With vdW-DF, we obtain for the Lu<sub>2</sub>TiO<sub>5</sub>(001) surface (#63) (film thickness 15.4 Å) an E<sub>vac</sub> − E<sub>VBM</sub> of 4.43 eV.
Calculations on a two-dimensional (2D) nanosheet of TiSnPtS<sub>6</sub> (#146) (layer count 2) with rVV10 (remark: doubtful) yield an E<sub>vac</sub> − E<sub>VBM</sub> of 6.45 eV.
Calculations on the Mg<sub>2</sub>CdZn<sub>2</sub>Se<sub>5</sub>(100) surface (#44) (film thickness 6.2 Å) with N12 yield an E<sub>vac</sub> − E<sub>VBM</sub> of 5.56 eV.
With HSE12, we obtain for the Pb<sub>3</sub>Sn<sub>2</sub>Se<sub>5</sub>(11-20) surface (#166) (film thickness 8.5 Å) an E<sub>vac</sub> − E<sub>VBM</sub> of 4.84 eV.
With HISS, we obtain for the Mg<sub>2</sub>CdZnTe<sub>4</sub>(11-20) surface (#160) (film thickness 9.0 Å) an E<sub>vac</sub> − E<sub>VBM</sub> of 6.33 eV.
With HSE06+D3(BJ), we obtain for a two-dimensional (2D) nanosheet of Ta<sub>2</sub>W<sub>2</sub>S<sub>7</sub>Se (#8) (layer count 2) (remark: doubtful) an E<sub>vac</sub> − E<sub>VBM</sub> of 6.04 eV.
Calculations on the Cd<sub>2</sub>OS(110) surface (#122) (film thickness 7.7 Å) with vdW-DF3-opt1 yield an E<sub>vac</sub> − E<sub>VBM</sub> of 5.97 eV.
With HISS, we obtain for the (100) surface of FrRb4H5 (Immm) (8.5 Å film) an E<sub>vac</sub> − E<sub>VBM</sub> of 3.97 eV.
Calculations on the (11-20) surface of Pb2CdSn2S5 (R-3m) (4.1 Å film) with HSE03 yield an E<sub>vac</sub> − E<sub>VBM</sub> of 5.17 eV.
Calculations on a sheet of Mn2NiO8 with DFT-PBEsol yield an E<sub>vac</sub> − E<sub>VBM</sub> of 7.55 eV.
With HSE06+D3, we obtain for a two-dimensional (2D) nanosheet of MoSSe (#51) (1-layer-thick film) an E<sub>vac</sub> − E<sub>VBM</sub> of 5.99 eV.
Calculations on the (001) surface of SrSeO3 (P21/m) (18.7 Å film) with TASK yield an E<sub>vac</sub> − E<sub>VBM</sub> of 5.67 eV.
Calculations on the In<sub>4</sub>GaPSb<sub>4</sub>(010) surface (#8) (film thickness 8.9 Å) with HISS yield an E<sub>vac</sub> − E<sub>VBM</sub> of 5.24 eV.
With DFT-PBEsol, we obtain for the Tl<sub>2</sub>SeI<sub>4</sub>(101) surface (#139) (film thickness 5.9 Å) an E<sub>vac</sub> − E<sub>VBM</sub> of 5.23 eV.
Calculations on the BaVN<sub>3</sub>(100) surface (#63) (film thickness 4.2 Å) with MS0 yield an E<sub>vac</sub> − E<sub>VBM</sub> of 2.60 eV.
Calculations on a sheet of Au2BrI (P42cm) (4 layers) with HISS (remark: doubtful) yield an E<sub>vac</sub> − E<sub>VBM</sub> of 4.07 eV.
With DFT-HSE06, we obtain for a two-dimensional (2D) nanosheet of SnPtSe<sub>4</sub> (#12) (layer count 3) an E<sub>vac</sub> − E<sub>VBM</sub> of 5.95 eV.
With optB88-vdW, we obtain for the SrYAuSe<sub>3</sub>(010) surface (#11) (film thickness 10.2 Å) an E<sub>vac</sub> − E<sub>VBM</sub> of 5.54 eV.
With rMS-RPBEl, we obtain for the MgGeN<sub>2</sub>(110) surface (#122) (film thickness 10.0 Å) an E<sub>vac</sub> − E<sub>VBM</sub> of 5.17 eV.
With DFT-r2SCAN, we obtain for the (100) surface of Cd5SeTe4 (Imm2) (9.1 Å film) an E<sub>vac</sub> − E<sub>VBM</sub> of 5.64 eV.
Calculations on the (11-20) surface of NiAs-type MgSe (P63/mmc) (11.5 Å film) with DFT-r2SCAN yield an E<sub>vac</sub> − E<sub>VBM</sub> of 6.11 eV.
With r2SCAN+D3(BJ), we obtain for the BaSnS<sub>3</sub>(001) surface (#62) (film thickness 14.5 Å) an E<sub>vac</sub> − E<sub>VBM</sub> of 4.92 eV.
With WC, we obtain for the (11-20) surface of AlB3N4 (R3m) (5.4 Å film) an E<sub>vac</sub> − E<sub>VBM</sub> of 5.58 eV.
Calculations on the (001) surface of SnGeO4 (C2/m) (7.4 Å film) with r2SCAN+D3(BJ) yield an E<sub>vac</sub> − E<sub>VBM</sub> of 8.58 eV.
With DFT-HSE06, we obtain for a film with its surfaces parallel to the (010) planes of OsTe<sub>2</sub> (t ≈ 13 Å, outermost Te atoms replaced with Se) an E<sub>vac</sub> − E<sub>VBM</sub> of 5.28 eV.
Calculations on the YSc<sub>2</sub>N<sub>3</sub>(100) surface (#63) (film thickness 17.1 Å) with DFT-r2SCAN yield an E<sub>vac</sub> − E<sub>VBM</sub> of 3.46 eV.
Calculations on the Cd<sub>2</sub>HgTe<sub>3</sub>(010) surface (#9) (film thickness 13.8 Å) with DFT-r2SCAN yield an E<sub>vac</sub> − E<sub>VBM</sub> of 5.41 eV.
Calculations on the (010) surface of La2YIn3Te6 (C2/m) (20.0 Å film) with r2SCAN+SOC yield an E<sub>vac</sub> − E<sub>VBM</sub> of 3.66 eV.
With HISS+SOC, we obtain for the (001) surface of Ca2LaSbO6 (P21/c) (4.1 Å film) an E<sub>vac</sub> − E<sub>VBM</sub> of 5.17 eV.
With r2SCAN+D4, we obtain for the RbZnP(11-20) surface (#194) (film thickness 8.1 Å) an E<sub>vac</sub> − E<sub>VBM</sub> of 3.58 eV.
With vdW-DF-C09, we obtain for the Mg<sub>2</sub>RuH<sub>6</sub>(111) surface (#225) (film thickness 3.8 Å) an E<sub>vac</sub> − E<sub>VBM</sub> of 5.30 eV.
With HISS, we obtain for the Cr<sub>2</sub>Ag<sub>2</sub>SbS<sub>6</sub>(010) surface (#12) (film thickness 10.7 Å) an E<sub>vac</sub> − E<sub>VBM</sub> of 5.36 eV.